When an N atom (in a molecule with no bond to the surface; bonded to H and 2 C; donating an H bond to O) of intact adsorbed pyrrole on α-cristobalite SiO₂(101) slab with single (Q3) silanols at a coverage of 4.9 nm⁻² (coverage 0.61 per nm²) is calculated with HSE06 ΔSCF on r2SCAN+rVV10 geometries (remark: its lab check passed, but had no case like this), the N 1s binding energy (referenced to the vacuum level of the adsorbate-free surface, calibrated to one measured line) is 405.74 eV. When a surface N atom (bonded to H and Si, and to C of the adsorbate; 0.4 Å below the adsorbate-free surface's top heavy atom) beside reacted butanal (inserted into a surface Si-N bond) on a-Si₃N₄ with 4.3 NH₂/nm² and 4.3 NH/nm² (coverage 0.86 per nm²) is calculated with HSE06 ΔSCF on r2SCAN+rVV10 geometries (remark: its lab check passed, but had no case like this; one small patch, and a learned potential made the glass; the surface is metastable, as it has a lower form; other products may be lower), the N 1s binding energy (referenced to the vacuum level of the adsorbate-free surface, calibrated to one measured line) is 402.10 eV and the N 1s CLS relative to the substrate component is 1.03 eV.